MgZnO2 (Pmc21) with Hf on 12.5% of the Zn sites (2.6×10²¹ cm⁻³), ordered alloy, periodic array of neutral dopants, at the undoped r2SCAN lattice, no spin-orbit coupling
functional: LAK on r²SCAN geometries
remark: not checked against measurements; the host is distorted throughout the cell
mean energy of the Hf d level in the conduction band relative to the VBM: 6.65 eV
offset from the valence band maximum to the low-energy edge of the hafnium d resonance in the conduction band: 5.61 eV
top of the Hf d states in the conduction band, measured from the valence band maximum: 7.79 eV
occupancy of the Hf d level in the conduction band: 0.0 %
Hf-projected weight of the Hf d resonance in the conduction band: 52 %

α-Ga2O3:Hf (R-3c) with Hf_Ga on 6.25% of Ga sites, 2.6×10²¹ cm⁻³, neutral dopants arranged periodically, fixed undoped r2SCAN cell, without spin-orbit interaction
functional: HSE06 on r²SCAN geometries
remark: not checked against measurements
mean energy of the Hf d level in the conduction band relative to the VBM: 7.46 eV
offset from the valence band maximum to the low-energy edge of the hafnium d resonance in the conduction band: 7.26 eV
top of the Hf d states in the conduction band, measured from the valence band maximum: 7.70 eV
occupancy of the Hf d level in the conduction band: 0.0 %
Hf-projected weight of the Hf d resonance in the conduction band: 60 %